Calculated properties

β-SiC, Mo_Si, 3C polytype, charge 0, spin 1, about Td symmetry, nucleus: C with 4 Si at 1.89 Å, 3.62 Å from the atom with the most spin, mean of 12 alike by PBEsol on HSE06 geometries → isotropic ¹³C hyperfine coupling constant 0.05 MHz, ¹³C anisotropic hyperfine parameter b (A∥ = a + 2b) 0.36 MHz, Voronoi atomic spin population ρ 0.002 electrons
an O vacancy with added 2 H near the interface of amorphous La2O3 on amorphous SiO2, 6.0 Å into the amorphous SiO2 from interface 1 by HSE06 (remark: one site in one model) → net spin magnetic moment in charge state 0 0.00 μ_B
ZnO:Ca (P6₃mc) with [Ca] = 5.9×10²⁰ cm⁻³ (1.39% of Zn sites), neutral dopants in a periodic supercell, undoped r2SCAN lattice parameters, without SOC by r2SCAN (remark: not checked against measurements) → calculated undoped band-gap energy E_g0 1.232 eV, calculated eigenvalue gap between occupied and empty bands of the doped system on the k-mesh used 1.275 eV
a-Al₂O₃-coated a-InGaZnO₄, Al atom (bonded to 5 O at 1.80 to 2.00 Å; bonded to the added O; 3.5 Å into the amorphous Al2O3 from the interface) at interstitial O (charge -2; 1.8 Å into the amorphous Al2O3 from the interface) in a stack by r2SCAN ΔSCF on HSE06 geometries (remark: atoms' shifts narrowly missed their lab check; one small model of the interface; includes a wider rearrangement of the stack; atoms move off their sites; the frozen core made Al's shifts 12% off in test molecules) → ΔE_B(Al 2p) relative to the same atom in the defect-free system -0.19 eV
Si(100)-2×1 passivated with one OH/H pair per dimer, OH aligned along one side of the row, after OH-to-F exchange at 0.8 nm⁻², recoil ejection of SiF from the surface, T = 0 K, supercell area 1.18 nm², one trajectory following a 8.701 eV outward normal recoil of the whole SiF species, with its Si atom 2.11 Å deeper than the topmost atom and 3 Si–Si bonds to the surface by r2SCAN molecular dynamics → kinetic energy of the SiF centre-of-mass motion normal to the surface after 8.8 fs 7.72 eV, kinetic energy of the SiF centre-of-mass motion normal to the surface after 19.3 fs 5.45 eV, kinetic energy of the SiF centre-of-mass motion normal to the surface after 29.8 fs 3.73 eV, kinetic energy of the SiF centre-of-mass motion normal to the surface after 44.8 fs 2.64 eV, kinetic energy of the SiF centre-of-mass motion normal to the surface after 59.8 fs 2.08 eV, kinetic energy of the SiF centre-of-mass motion normal to the surface after 79.3 fs 1.46 eV
amorphous InGaZnO₄ slab, bare before 6.0 HCl per nm² were added, recoil ejection of Cl from the surface, outward normal impulse on the chlorine atom, bound to 1 surface zinc atom and recessed 0.59 Å from the highest atom, 1.16 nm² simulation cell at 0 K by RPBE on r2SCAN geometries (remark: not checked against measurements; a learned potential made the glass) → energy required to fully detach neutral Cl without re-optimisation of any atomic positions 4.15 eV
N vacancy plus H close to the interface between Si₃N₄ and a polar face of GaN, depth 1.4 Å in the GaN, Ga-polar (0001) face against Si₃N₄, interface 1 by r2SCAN (remark: one site in one model; the defect moves or rebonds away from this site; the passivant doesn't stay bonded at the defect; its depth differs with its charge; not checked against measurements) → binding energy of H (positive for bound) referenced to the H interstitial 4.9 Å deep in GaN, E_F at the conduction-band minimum of GaN 1.76 eV
the reaction CH3C(O)CHCCH2* → CH3C(O)CHCCH* + H* on Sc/Si-terminated ScSi(010) (axes c < a < b) by RPBE//rev-vdW-DF2 → activation energy (E_a) relative to the adsorbed reactant state 1.14 eV, transition-state energy referenced to the vapour-phase reactant -1.40 eV
β-phase Si₃N₄(0001) at coverages of 6.0 NH₂ nm⁻² and 6.0 NH nm⁻², reaction N-Zr(C5H5)(NH2)2* + NH3 → N-Zr(NH2)3* + CpH (co-reactant's ligand exchange; following N-H* + ZrCp(NMe2)3 → N-Zr(C5H5)(NMe2)2* + HNMe2 and then N-Zr(C5H5)(NMe2)2* + NH3 → N-Zr(C5H5)(NH2)(NMe2)* + HNMe2 and then N-Zr(C5H5)(NH2)(NMe2)* + NH3 → N-Zr(C5H5)(NH2)2* + HNMe2; the grafted Zr is bonded to one NH of the surface), 1.50 nm² supercell by transition-state theory on HSE06-D3(BJ)//r2SCAN+rVV10 with a CCSD(T) cluster correction (remark: r2SCAN+rVV10 missed its lab check on barriers; a higher saddle may lie on the way) → log10 of the rate constant (s⁻¹) for reaction from the adsorbed state at 300 °C -4.4, log10 of the rate constant (s⁻¹) for reaction from the adsorbed state at 400 °C -1.6
reaction [SiO₂(OH)₂]²⁻ + C₆H₆O₃ ⇌ [SiO₂(C₆H₅O₃)(OH)]²⁻ + H₂O in aqueous solution, ligand, in any protonation state: maltolate by PBE0-D3(BJ)/SMD//B3LYP-D4 with 12 explicit outer waters (remark: not checked against measurements, and ωB97M-V/SMD's mean absolute error on binding constants is 2.5 log units; a structure keeps a stray imaginary mode) → logarithm of the equilibrium constant (log_10 K) at 25 °C 0.2
clean (100) facet of MgO, ordered monolayer of the thiol C4H10S (R-SH → RS* + H*, R = butyl, H* on a surface anion) by rev-vdW-DF2 (remark: not checked against measurements; a small difference, which magnifies errors; at one density or more, protons moved, so the layer isn't quite the equation's product) → grafting energy per additional molecule between grafting densities of 3.25 and 3.79 nm⁻² (negative = favourable) -0.3 eV, grafting energy per additional molecule between grafting densities of 3.79 and 4.55 nm⁻² (negative = favourable) -1.3 eV
GaN in the flat-layer P6_3/mmc-type hexagonal structure (planarity imposed), 4.17% of cation sites occupied by Dy, fully relaxed Ga₄₆Dy₂N₄₈ supercell, one special quasi-random structure by r2SCAN+rVV10 (remark: not checked against measurements) → energy relative to the wurtzite phase 456.7 meV per formula unit
Si₂N₂O (space group #36), Bi_Si, μ_tot(q = 0) = 1 μB, μ_tot(q = -1) = 0 μB by HSE06 (remark: other motions may carry the capture; such barriers missed their lab check, and real ones can be far lower) → Marcus barrier for electron capture in charge state 0 2.07 eV
hydroxylated hexagonal La2O3(0001), with 10.0 OH per nm², reaction O-H* + O-Ta(NtBu)(NEt2)2* → (O)2Ta(NtBu)(NEt2)* + HNEt2 (later ligand exchange; following O-H* + Ta(NtBu)(NEt2)3 → O-Ta(NtBu)(NEt2)2* + HNEt2; the grafted Ta is bonded to one O and one OH of the surface), 1.20 nm² cell by HSE06-D3(BJ)//r2SCAN+rVV10 (remark: r2SCAN+rVV10 missed its lab check on barriers; may be largely strain; other bonds change too; the path ends above the lowest product, and the step's own rise may be far lower) → maximum uphill energy along the full pathway through desorption, from any state to any later one 1.24 eV
the reaction SiH2Cl2* → SiHCl2* + H* on Co/Si-terminated CoSi(100) precovered with 3.4 CO per nm², 1.17 nm² cell by r2SCAN+rVV10//rev-vdW-DF2 (remark: the same calculation in rev-vdW-DF2 missed its lab check on clean surfaces' barriers; the slab's lower magnetic state isn't used; the clean surface's value is doubtful) → transition-state destabilisation relative to the clean surface, both energies referenced to the gas (positive = less stable) -0.10 eV
substitutional S on Si sites at the WSi₂(110)/TiN(111) interface (tetragonal WSi₂, Ti-terminated TiN), area per solute 0.71 nm², supercell with 4:9 surface cells, rotation angle 0.2°, in-plane strains in TiN of 1.2% and 0.4% by r2SCAN (remark: not checked against measurements; an idealized interface, with no sites tried inside the TiN; the conductor would break within itself first) → substitutional-solute segregation energy to the WSi₂ fracture surface from bulk WSi₂ (negative for favorable segregation) -3.10 eV
homogeneous gas-phase silylation step HfI₄ + Si₂Cl₆ → Hf(SiCl₃)I₃ + SiCl₃I by CCSD(T)//ωB97X-D3(BJ) (remark: not checked against measurements; an atom bridges the metal and another atom in the product) → Δ_rH(298 K) 108.4 kJ/mol
In at the Mo(110)/TiN(111) coincidence interface with N-terminated TiN, area per solute 0.98 nm², supercell with 14:13 surface cells, rotation angle 0.8°, in-plane strains in TiN of 0.2% and -2.7% by RPBE (remark: the same calculation in r2SCAN missed its lab check; an idealized interface, with no sites tried inside the TiN; the fracture surfaces are metastable) → Rice-Wang change in work of separation per solute atom, solute on the TiN fracture surface (negative if embrittling) -2.24 eV
hexagonal GaN, As_N-Be_Ga, charge +1, Cs symmetry, atom: the defect's Be, with 3 N and 1 As as neighbours by r2SCAN (remark: the structure may be metastable in r2SCAN; the structure changed as it relaxed) → on-site force constant along the stiffest axis (all other atoms fixed) 13.3 eV/Å², second-largest eigenvalue of the single-atom Hessian (all other atoms frozen) 12.8 eV/Å², on-site force constant along the softest direction (all other atoms fixed) 10.6 eV/Å²
entrance-channel complex of the gas-phase TiBr₄ + CH₃SH → Ti(CH₃S)Br₃ + HBr protolysis, spin-zero state by r2SCAN-D4//ωB97X-D3(BJ) (remark: not checked against measurements) → H − H(separated reactants) at 298 K -29.8 kJ/mol
gaseous VCl3(NEt2), name: trichloro(diethylamido)vanadium by G0W0@ωB97X-D3(BJ)//ωB97X-D3(BJ) (remark: not checked against measurements) → E_B of occupied level 25 (numbered from the HOMO, degenerate levels grouped) 24.5 eV, E_B of occupied level 26 (numbered from the HOMO, degenerate levels grouped) 24.6 eV, E_B of occupied level 27 (numbered from the HOMO, degenerate levels grouped) 24.7 eV, E_B of occupied level 28 (numbered from the HOMO, degenerate levels grouped) 24.8 eV, E_B of occupied level 29 (numbered from the HOMO, degenerate levels grouped) 28.5 eV
reaction Al(C2H5)3(g) + 1/3 [CuI]3(g) → Cu(s) + Al(C2H5)2I(g) + 1/2 C2H4(g) + 1/2 C2H6(g) by rev-vdW-DF2 (remark: this method missed its lab check, putting depositions too far uphill) → reaction free energy at 200 °C with each gas at 1 bar -1.29 eV, reaction free energy at 300 °C with each gas at 1 bar -1.36 eV, reaction free energy at 400 °C with each gas at 1 bar -1.42 eV
rutile TiO2 (space group P42/mnm), Pd on Ti's site, charge +2, spin 1, about Cs symmetry, nucleus: Ti with 6 O at 1.81 to 2.14 Å, 2.14 Å from the atom with the most spin by PBEsol on HSE06 geometries (remark: hardly checked against measurements for such a metal; a lower, rearranged state exists) → isotropic hyperfine parameter a for ⁴⁷Ti 1.87 MHz, A_dip(⁴⁷Ti) (A∥ = A_iso + 2A_dip) -0.03 MHz
H_i near the a-HfO₂/a-Al₂O₃ interface, site in a-HfO₂ at 5.8 Å from interface no. 1, bound to 1 O in the +1 state and to 3 Hf in the -1 state by HSE06 (remark: one site in one model; a metastable level; the H stays a proton, with its electrons on the stack's own atoms; its depth differs with its charge; this method missed its lab check) → defect level (0/-1) above E_V of a-HfO₂ 3.44 eV, E_CBM(a-HfO₂) − ε(0/-1) 2.11 eV, defect level (0/-1) above E_V of a-Al₂O₃ 3.62 eV, E_CBM(a-Al₂O₃) − ε(0/-1) 1.82 eV
Al₀.₂₅Ga₀.₇₅N/Si₃N₄ heterostructure formed on the polar surfaces of Al₀.₂₅Ga₀.₇₅N, Ga atom (bonded to 3 N at 1.99 to 2.03 Å and 1 Si at 2.53 Å; 0.0 Å from the defect's centre; 0.5 Å into the Al0.25Ga0.75N from the interface at the metal face (0001) of Al0.25Ga0.75N) at a Ga dangling bond (backed by three N) (charge -1; 0.5 Å into the Al0.25Ga0.75N from the interface at the metal face (0001) of Al0.25Ga0.75N) in a stack by r2SCAN ΔSCF on HSE06 geometries (remark: atoms' shifts narrowly missed their lab check; one small model of the interface; the defect has rebonded away from its first site) → ΔE_B(Ga 2p) relative to the same atom in the defect-free system -0.44 eV
amorphous Ga-Zn-O with Ga:Zn = 1:1, O atom (bonded to 1 Ga and 3 Zn; 3.44 Å from the defect) at interstitial H (charge +1; as a hydroxyl; nearest metals Zn at 2.4 Å, Zn at 2.4 Å, Zn at 2.6 Å, Ga at 2.7 Å and Zn at 2.7 Å) by r2SCAN (remark: such values missed their lab check; a learned potential made the glass; includes a lasting rearrangement of the glass) → nuclear quadrupole coupling constant C_Q of ¹⁷O 0.90 MHz, asymmetry parameter of the nuclear quadrupole interaction 0.72
monoclinic HfO₂, Sr_Hf, defect charge -1, electron spin 1/2, point symmetry ~C1 by PBEsol on HSE06 geometries (remark: this charge is never the stable one) → spin population summed over all Hf atoms -0.01 electrons, spin population summed over all O atoms 1.00 electrons, spin population summed over all Sr atoms 0.02 electrons
zinc-blende SiGe, Cd_Si, an ordered alloy, charge 0, spin 1, about C3v symmetry, nucleus: Si with 4 Ge at 2.38 to 2.41 Å, 2.38 Å from the atom with the most spin, mean of 6 alike by HSE06 (remark: the ground state is unsure; probably depends on the cell's size; the isotropic part lacks core polarization) → ²⁹Si A-tensor principal component of least magnitude 1.81 MHz, median-magnitude eigenvalue of A(²⁹Si) 2.32 MHz, largest-magnitude principal value of the ²⁹Si hyperfine tensor -4.00 MHz
α-cristobalite SiO2(101) with 4.9 single silanols per nm², reaction O-InMe2* + OH → O-InMe(OH)* + Me (ligand's substitution by a radical; following O-H* + InMe3 → O-InMe2* + CH4; the grafted In is bonded to one O and one OH of the surface), 1.63 nm² cell by RPBE//r2SCAN+rVV10 (remark: not checked against measurements) → net energy change from isolated reactants to isolated products -1.40 eV, reaction energy from separated reactants to separated products at the most favorable site found -1.53 eV, ΔE_rxn from separated reactants to products still adsorbed on the surface -1.43 eV, desorption energy of the gas-phase product 0.03 eV
the reaction NiCp(NO)* → Ni(Cp)* + NO* on Ni/Si-terminated NiSi(111) precovered with 2.6 N(CH3)2 per nm², 1.16 nm² cell by rev-vdW-DF2 (remark: the layer rearranges into a higher form than its reference, and a lower one may exist) → Ni-N bond length in the transition state (breaking bond) 2.41 Å, abs(ν_imag) at the TS, rigid slab 162 cm⁻¹, net QTAIM charge on the adsorbate in the transition state -2.00 e, zero-point energy contribution to the forward activation barrier -0.04 eV
Ni-adatom defect on free-standing monolayer GeSe in the puckered phase by rev-vdW-DF2 (remark: the same atoms are lower as another defect; not checked against measurements) → neutral-state formation energy with face-centred cubic nickel as the reference phase 0.88 eV
CH₃OH* → CH₂OH* + H* on acac-precovered Ir(111) (3.1 acac/nm²), 1.61 nm² cell, acac: acetylacetonate by optB88-vdW//rev-vdW-DF2 (remark: the same calculation in rev-vdW-DF2 missed its lab check on clean surfaces' barriers; the layer has a lower arrangement that the search missed; the search may have missed a lower arrangement of the layer; it binds differently on the clean surface; the clean surface's cell may differ in width) → transition-state destabilisation relative to the clean surface, both energies referenced to the gas (positive = less stable) 0.79 eV